Calculated properties

aqueous cleavage of the Si-C bond of Si(OH)-CH2 at a corner of the cage Si4(CH2)6, whose other corners bear H (a cluster model of SiC) by acid hydrolysis with H3O⁺, 3 extra explicit H2O, [etchant] = 1 M, dissociative mechanism; PBE0-D3(BJ)/SMD//B3LYP-D4 (remark: this method missed its lab check; the change with temperature is unreliable; probably too high, as the hydronium must stay beside the bond); log10 of the Eyring rate per bond in s⁻¹ (80 °C, 1 mol/L of etchant): -11.0; log10 of the Eyring rate per bond in s⁻¹ (160 °C, 1 mol/L of etchant): -8.4
H3PO4-mediated Ga–P bond scission in the GaP model cluster Ga(OH)2(H2O)-PH2 in water, 1 further explicit water, [etchant] = 1 M, path with the metal binding the incoming group first; ωB97M-V/C-PCM//B3LYP-D4 (remark: this method missed its lab check; the change with temperature is unreliable; the metal has fewer neighbors than in many solids, so may react far more easily than its film; the metal may hold too few waters; ωB97M-V's barriers on metals are below measured ones); log10 of the Eyring rate per bond in s⁻¹ (80 °C, 1 mol/L of etchant): 4.1; log10 of the Eyring rate per bond in s⁻¹ (160 °C, 1 mol/L of etchant): 5.8